First-principles data

Cs3SrAlSn3 (Cmc21) / r²SCAN / volume 46.0 Å³ per atom